transition-state theory on HSE06-D3(BJ)//r²SCAN+rVV10 (no better than guessing on published processes) predicts that the initial uptake of tetrakis(ethylmethylamido)hafnium with no inhibitor on Si(100)-(2×1):H with one H per dimer atom versus amorphous SiO<sub>2</sub> with 4.1 OH nm⁻² (partial pressure of the precursor: 10 Pa) (remark: r2SCAN+rVV10 missed its lab check on sticking probabilities; first steps on ideal surfaces, not a film's selectivity; one patch of a glass that a learned potential made; the slab has a lower form; this approach missed its lab check on selectivity; uptake on SiO2 may be too high) has a decadic logarithm of the rate of uptake on H-terminated Si normalised to that on SiO<sub>2</sub> (150 °C) of -3.1, a decadic logarithm of the rate of uptake on H-terminated Si normalised to that on SiO<sub>2</sub> (250 °C) of -4.0 and a decadic logarithm of the rate of uptake on H-terminated Si normalised to that on SiO<sub>2</sub> (350 °C) of -4.8.